1. otherwise clean GaAs(001)-c(4×4)α, reaction CH3* → CH3(g) (desorption of a radical) at a surface Ga atom, a neighbouring As bears nothing, the dimer is the middle one of its block, 1.28 nm² cell: rev-vdW-DF2//r²SCAN+rVV10 (remark: not checked against measurements) E_des 1.96 eV